ordered AuIn1.5Ga0.5 (P-4m2, tetragonal) by r²SCAN → mean Bader charge (Au) -1.10 e, mean Bader charge (In) 0.60 e, mean Bader charge (Ga) 0.41 e
Sr2NiPtO6 (P2_1/c, monoclinic) by r²SCAN+U → mean Bader charge (Sr) 1.64 e, mean Bader charge (Ni) 1.41 e, mean Bader charge (Pt) 1.93 e, mean Bader charge (O) -1.10 e
CaYIn6 (P4/mmm) by r²SCAN → mean Bader charge (Ca) 1.28 e, mean Bader charge (Y) 1.47 e, mean Bader charge (In) -0.46 e
Ir2ZrIn (Pmmm) by r²SCAN → mean Bader charge (Zr) 1.80 e, mean Bader charge (In) 0.71 e
TlPSe2S (Immm, orthorhombic) by r²SCAN+rVV10 → mean Bader charge (Tl) 0.62 e, mean Bader charge (P) 0.84 e, mean Bader charge (Se) -0.44 e, mean Bader charge (S) -0.59 e
PuTe (Fm-3m) by r²SCAN+rVV10 → mean Bader charge (Pu) 1.34 e, mean Bader charge (Te) -1.34 e
Ca2IrGa7 (P-4m2, tetragonal) by r²SCAN → mean Bader charge (Ca) 1.39 e, mean Bader charge (Ir) -1.29 e, mean Bader charge (Ga) -0.21 e
La6Sb3AsP2 (C2/m) by r²SCAN+rVV10 → mean Bader charge (La) 1.64 e, mean Bader charge (Sb) -1.56 e, mean Bader charge (As) -1.69 e, mean Bader charge (P) -1.75 e
YMgPdAu (F-43m, cubic) by r²SCAN → mean Bader charge (Y) 1.74 e, mean Bader charge (Mg) 1.54 e, mean Bader charge (Pd) -1.49 e, mean Bader charge (Au) -1.80 e
BiAlRhO6 (P-31c) by r²SCAN → mean Bader charge (Bi) 2.50 e, mean Bader charge (Al) 2.59 e, mean Bader charge (Rh) 1.73 e, mean Bader charge (O) -1.14 e
Hf2FeAu (P4/mmm, tetragonal) by r²SCAN → mean Bader charge (Hf) 1.38 e, mean Bader charge (Fe) -1.23 e, mean Bader charge (Au) -1.54 e
SmCoAsO (P4/nmm) by r²SCAN → mean Bader charge (Sm) 2.05 e, mean Bader charge (Co) 0.05 e, mean Bader charge (As) -0.73 e, mean Bader charge (O) -1.38 e